- Sr$_2$Y$_2$Si$_2$O (I4/mmm, #139): r²SCAN density of states at the Fermi energy 0.085 per eV per atom
- Ba$_2$Mg$_{12}$Al$_7$ (P$\bar{3}$, #147): r²SCAN density of states at the Fermi energy 0.46 per eV per atom